Formula, System, Functional, Remark, ¹⁷O quadrupolar coupling constant C_Q [MHz], ηQ
a-InGaZnO4 at a low density of 5.24 g/cm³, "O atom (neighbours Ga at 1.84 Å (which has 4 O), In at 2.11 Å (5 O), In at 2.12 Å (4 O); 2.98 Å from the defect) at an O vacancy (charge +2; the missing O was bonded to 2 In and 2 Zn; nearest metals Zn at 2.3 Å, In at 2.5 Å, Zn at 3.1 Å, Ga at 3.3 Å and In at 3.3 Å)", HSE06 on r2SCAN geometries, such values missed their lab check; a learned potential made the glass, 6.04, 0.30